Computed values

PET-MAD-S 1.6 (machine-learned potential) gives the (0001) surface of Ir2ZnSi2 (space group P-3m1) (16.5 Å film) a specific surface energy of 1.56 J m⁻². PBE+U predicts that the (010) surface plane of chromium(II) fluoride (space group P2_1/c) (6.9 Å thin film) has a specific surface energy of 0.86 J m⁻². GGA-PBE gives the (0001) surface of ReFe3 (space group P63/mmc) (10.0 Å film) (remark: doubtful: it includes the strain energy of another functional's geometry) a specific surface energy of 2.95 J m⁻². MACE-MPA-0 (machine-learned potential) gives the (100) surface plane of MoTiN (space group I-4m2) (6.3 Å thin film) a specific surface energy of 1.97 J m⁻². GGA-PBEsol predicts that the (010) surface of WMo4 (space group Fmmm) (4.4 Å film) has a specific surface energy of 3.07 J m⁻². GGA-PBEsol gives the (11-20) surface plane of Al2CS (space group R3m) (8.6 Å thin film) (remark: doubtful: it includes the strain energy of another functional's geometry) a specific surface energy of 1.30 J m⁻². GGA-PBE predicts that the (10-10) surface plane of NbZr2N3 (space group P-3m1) (11.1 Å thin film) has a specific surface energy of 2.26 J m⁻². PET-OMat-S (machine-learned potential) gives the (11-20) surface plane of IrRu (space group P-6m2) (6.8 Å thin film) a specific surface energy of 3.07 J m⁻².